DFT results

DD-RSH-CAM predicts that Ti on Al's site in InAl7N8 (space group Cm) (an ordered alloy, on the 4b site with 4 N neighbours at a mean 1.90 Å) (remark: this method missed its lab check on levels) has a no-phonon line energy for hole trapping by the defect in charge state 0 of 3.57 eV, a lattice relaxation energy for hole capture by the 0 charge state of 0.89 eV, an average phonon energy for hole capture in charge state 0 of 85 meV, a lower bound on the Huang–Rhys factor S for hole capture in charge state 0 of 10.5, a classical barrier ΔEb for non-radiative hole capture in the 0 charge state of 2.02 eV and a luminescence band maximum for radiative capture of a hole by the defect with charge 0 of 2.68 eV.